DFT results

Compound	Symmetry	Case	Method	Remark	Result
SrIn₂Te₂Se₂	Cccm, #66	substitutional vanadium on the In site	the study of a defect in HSE06 (with r2SCAN+rVV10's lattice and size correction)	-	donor level below the CBM (HSE06) 1.96 eV; HSE06 defect acceptor level above the VBM 1.59 eV; deepest defect level from the nearest band edge (HSE06) 0.59 eV
Ge₄SeS₃	P1̄, #2	substitutional Bi on the Ge site (Bi_Ge)	the study of a defect in HSE06 (with r2SCAN+rVV10's lattice and size correction)	-	donor level below the CBM (HSE06) 0.40 eV; HSE06 defect acceptor level above the VBM 1.24 eV; deepest defect level from the nearest band edge (HSE06) 0.40 eV
Hf₃ZrO₈	P1̄, #2	substitutional W on the Zr site (W_Zr)	the study of a defect in HSE06 (with r2SCAN's lattice and size correction)	-	donor level below the CBM (HSE06) 2.23 eV; HSE06 defect acceptor level above the VBM 5.14 eV; deepest defect level from the nearest band edge (HSE06) 2.67 eV
TiS2	R-3m	interstitial Se	a hydrogen-like model (on r2SCAN+rVV10's band mass)	a hydrogen-like estimate	donor level below the CBM (HSE06) 0.00 eV; deepest defect level from the nearest band edge (HSE06) 0.02 eV
As₂Te₂S	R3̄m, #166	substitutional Si on the As site (Si_As)	the study of a defect in HSE06 (with r2SCAN+rVV10's lattice and size correction)	-	donor level below the CBM (HSE06) 0.08 eV; HSE06 defect acceptor level above the VBM 0.92 eV; deepest defect level from the nearest band edge (HSE06) 0.08 eV
BaBi₂O₄	C2/m, #12	substitutional Lu on the Ba site (Lu_Ba)	a hydrogen-like model (on r2SCAN+rVV10's band mass)	a hydrogen-like estimate	donor level below the CBM (HSE06) 0.03 eV; deepest defect level from the nearest band edge (HSE06) 0.03 eV
Mg₂InSbN₄	Pmn2₁, #31	substitutional Ge on the In site (Ge_In)	a hydrogen-like model (on r2SCAN's band mass)	a hydrogen-like estimate	donor level below the CBM (HSE06) 0.03 eV; deepest defect level from the nearest band edge (HSE06) 0.03 eV
Sr2Al2O5	Ima2	Pb on Al's site	the study of a defect in HSE06 (on r2SCAN's structures)	-	donor level below the CBM (HSE06) 2.60 eV; HSE06 defect acceptor level above the VBM 1.97 eV; deepest defect level from the nearest band edge (HSE06) 1.97 eV
Y₃InO₆	R3̄, #148	Cu in an interstitial position (Cuᵢ)	the study of a defect in HSE06 (with r2SCAN's lattice and size correction)	-	donor level below the CBM (HSE06) 0.86 eV; HSE06 defect acceptor level above the VBM 4.34 eV; deepest defect level from the nearest band edge (HSE06) 1.55 eV
MgZn₂Te₃	Cc, #9	substitutional In on the Mg site (In_Mg)	the study of a defect in HSE06 (with r2SCAN+rVV10's lattice and size correction)	-	donor level below the CBM (HSE06) 0.52 eV; HSE06 defect acceptor level above the VBM 2.06 eV; deepest defect level from the nearest band edge (HSE06) 0.52 eV
scheelite ScVO₄	-	Sc monovacancy (v_Sc)	the study of a defect in HSE06 (with r2SCAN's lattice and size correction)	-	donor level below the CBM (HSE06) 2.78 eV; HSE06 defect acceptor level above the VBM 1.32 eV; deepest defect level from the nearest band edge (HSE06) 1.49 eV
Hg2MoO3(SeO3)	Pbcm	interstitial C	the study of a defect in HSE06 (with r2SCAN's lattice and size correction)	-	donor level below the CBM (HSE06) 0.51 eV; deepest defect level from the nearest band edge (HSE06) 1.09 eV